Simulation summary

NiPd2As4 [C2/m] by r2SCAN => interband ε2 (3 eV) 17, interband ε2 (5 eV) 7.0
In2Se3 [Cc] by r²SCAN+rVV10 => mean Bader charge (In) 1.11 e, mean Bader charge (Se) -0.74 e
Ca2PdPt3Zn4 [P-4m2, #115] by r2SCAN => interband ε2 (3 eV) 9.0, interband ε2 (5 eV) 4.4
Ca3Pd4Ga4 [I-43m, #217] by r2SCAN => reflectance (450 nm) 50 %, reflectance (550 nm) 49 %, reflectance (633 nm) 72 %, reflectance (650 nm) 74 %
CoPuBr6 [C2/m] by r²SCAN+U+rVV10 shifted to the HSE06 gap => calculated onset above band gap 0.10 eV, onset of direct absorption at 10 per μm 2.56 eV, direct absorption at 589 nm 0.81 per μm, efficiency of an ideal solar cell 0.5 μm thick by direct absorption 17.0 %
Pb2Pa2S7 [Imm2, #44] by r²SCAN shifted to the HSE06 gap => calculated onset above band gap 0.21 eV, onset of direct absorption at 10 per μm 2.17 eV, direct absorption at 589 nm 7.7 per μm, efficiency of an ideal solar cell 0.5 μm thick by direct absorption 25.6 %
Li3ZrCl7 [Cm] by r²SCAN+rVV10 => formation energy -2.10 eV/atom
CsHg2F5 [Immm] by r2SCAN => electron mass (along c) 0.43 m_e, electron mass (along b) 0.43 m_e, electron mass (along a) 0.46 m_e
C12H16Cl4N2Pd [C2/m] by r²SCAN+rVV10 => elastic constant (C11) 19.9 GPa, elastic constant (C12) 10.4 GPa, elastic constant (C13) 3.1 GPa, elastic constant (C22) 25.0 GPa, elastic constant (C23) 3.5 GPa, elastic constant (C33) 61.5 GPa
C24H26CuO4 [P-1, #2] by HSE06 => calculated least direct gap 3.65 eV
LaRuSbO [P4/nmm, #129] by r2SCAN => elastic constant (C11) 163 GPa, elastic constant (C12) 80.7 GPa, elastic constant (C13) 66.4 GPa, elastic constant (C33) 90.9 GPa, elastic constant (C44) 43.2 GPa, elastic constant (C66) 71.0 GPa
Ca2Pt3AuSi4 [P-4m2, #115] by r2SCAN => mean Bader charge (Ca) 1.43 e, mean Bader charge (Pt) -1.77 e, mean Bader charge (Au) -0.94 e, mean Bader charge (Si) 0.85 e
Sr2PtScO6 [C2/m] by r2SCAN => net magnetic moment 0.10 μB/atom
CsCl-type CsAu by r2SCAN => energy above hull 6 meV/atom, cohesive energy 2.41 eV/atom, density 7.02 g/cm³, formation energy with spin-orbit coupling -0.299 eV/atom; vs experiment: density 7.065 g/cm³ (CsCl type)
Mo2RuAl [Immm, #71] by r2SCAN => quadrupole coupling size (Ru) 73.7 MHz, highest NQR line (Ru) 20.3 MHz, field gradient Vzz (Al) -0.65 ×10²¹ V/m², field gradient's asymmetry (Al) 0.99, quadrupole coupling size (Al) 2.32 MHz, highest NQR line (Al) 0.614 MHz
LiFeGe2O6 [C2/c, #15] by r²SCAN+U => gap slope with pressure -19.2 meV/GPa, calculated gap slope with log volume 1.55 eV, calculated least direct gap slope with log volume 1.12 eV, log moment slope with log volume 0.07, hydrostatic bulk modulus 80.4 GPa
triclinic Ca2P2O7·2H2O by r2SCAN => nearest neighbours (H–O) 0.98 Å, nearest neighbours (P–O) 1.50 Å, nearest neighbours (Ca–O) 2.28 Å
RbNaPtCl6 [P312, #149] by r²SCAN+rVV10 => electron density of states mass 12 m_e, effective density of conduction states at 300 K 1e+21 per cm³, distance to the next conduction band 0.03 eV, hole mass 6.2 m_e, hole density of states mass 13 m_e, effective density of valence states at 300 K 1.2e+21 per cm³
Ba2ZnSn3 [Fmmm, #69] by r2SCAN => interband ε2 (3 eV) 12, interband ε2 (5 eV) 6.3
CaSb2 [P21/m, #11] by r²SCAN+rVV10 => unscreened plasma energy of free electrons 2.40 eV, least unscreened plasma energy over polarisations 1.36 eV, lowest plasmon 14.44 eV, sunlight absorbed by an opaque piece 46 %, daylight through a 10 nm film 20 %, width of hyperbolic range 0.02 eV
Na2Ni3(PO4)2(OH)2 [C2/m, #12] by r²SCAN+U => distance to the next valence band of its spin 0.04 eV
La2Ni3Zn2 [C2/m, #12] by r2SCAN => unscreened plasma energy of free electrons 3.56 eV, least unscreened plasma energy over polarisations 2.51 eV, lowest plasmon 11.76 eV, plasmonic quality −ε1/ε2 at 633 nm 0.08, sunlight absorbed by an opaque piece 42 %, daylight through a 10 nm film 27 %
ReBe22 [Fd-3m, #227] by r2SCAN => calculated band gap with spin-orbit coupling 0.00 eV; vs experiment: band gap 0 eV (a metal, no gap)
Pd9InAl2 [P4/mmm, #123] by r2SCAN => electrons per atom (filled shells, Pd 4d) 9.3, band centre from the Fermi level (filled shells, Pd 4d) -2.73 eV, electrons per atom (filled shells, In 5s) 1.1, band centre from the Fermi level (filled shells, In 5s) -5.89 eV, electrons per atom (filled shells, In 5p) 1.9, band centre from the Fermi level (filled shells, In 5p) -3.65 eV
CaAlIrO6 [P-31c], 193Ir Mössbauer spectrum by r2SCAN => isomer shift against Ir metal (Ir) 1.52 mm/s
TiVGaC [P-3m1, #164] by r2SCAN => interband ε2 (3 eV) 15, interband ε2 (5 eV) 14
LaPt4Cu [P-6m2, #187] by r2SCAN => permittivity at 633 nm (ε1) -3.2, permittivity at 633 nm (ε2) 23
FeCo5 [P-3m1] by r2SCAN => plasma frequency 7.33 eV, rms Fermi velocity 5.58 ×10⁵ m/s, resistivity times mean free path 6.89 ×10⁻¹⁶ Ω m², lowest plasma frequency 7.24 eV, highest plasma frequency 7.50 eV, resistivity times mean free path along best axis 6.26 ×10⁻¹⁶ Ω m²
ordered Hf0.75Zr0.25Se2 [R-3m, #166] by r²SCAN+rVV10 => gap slope with pressure -118 meV/GPa, calculated gap slope with log volume 3.18 eV, calculated least direct gap slope with log volume 3.18 eV, hydrostatic bulk modulus 26.9 GPa
CrFe14Co [Cmmm] by r2SCAN => plasma frequency 4.54 eV, rms Fermi velocity 4.28 ×10⁵ m/s, resistivity times mean free path 12.2 ×10⁻¹⁶ Ω m², lowest plasma frequency 4.45 eV, highest plasma frequency 4.61 eV, resistivity times mean free path along best axis 11.5 ×10⁻¹⁶ Ω m²
NiSnCl6 [P-31c, #163] by HSE06 => sizes of the largest moments within atomic spheres (Ni) 1.69 μB
Sc2CoPd [P4/mmm, #123] by r2SCAN => colour CIELAB (L*) 70, colour CIELAB (a*) 4, colour CIELAB (b*) -6, colour CIELAB (C*) 8